- Ni5AuSe8 [F-43m, #216]: r²SCAN 3d orbital population per Ni atom (occupied states) 8.6, occupied Ni 3d band center relative to the Fermi level -2.62 eV, 5d orbital population per Au atom (occupied states) 9.5, occupied Au 5d band center relative to the Fermi level -4.72 eV, 4p orbital population per Se atom (occupied states) 4.5, occupied Se 4p band center relative to the Fermi level -3.97 eV
- CsKTl2Cl4 [P2/m, #10]: r2SCAN+rVV10 mean atomic volume 34 A^3/atom
- CaMgB12 [P4/mmm, #123]: HSE06 calculated band gap Eg 0.7 eV
- TlLuMnSe3 [Cmcm, #63]: r2SCAN+rVV10 effective hole mass parallel to b 0.75 m_e, hole mass along the a-axis 0.94 m_e, mh* (∥ c) 1.9 m_e
- AcTcO4F2 [P1]: r²SCAN mean atomic volume 17 A^3/atom
- AuSn3Se2 [I4/mmm, #139]: r2SCAN+rVV10 Au–Sn nearest-neighbor distance 2.79 Å, Sn–Se nearest-neighbor distance 2.92 Å
- Na6BaHg2 [P4/mmm, #123]: r²SCAN density of states at the Fermi level 0.61 per eV per atom
- NaLiZn3O4 [Cm, #8]: r²SCAN electron effective mass along b 0.30 m_e, electron effective mass perpendicular to that direction 0.31 m_e